formula & space group & functional & calculated band-gap energy [eV] \\
\hline
rhombohedral Ni3UO6 & R-3 & r²SCAN+rVV10 & 1.04 \\
BaMgNH & P4/nmm & HSE & 2.87 \\
BaSrBiTaO6 & F-43m & r²SCAN & 2.83 \\
tetragonal Ac2Fe2O3Se2 & I4/mmm & HSE & 2.86 \\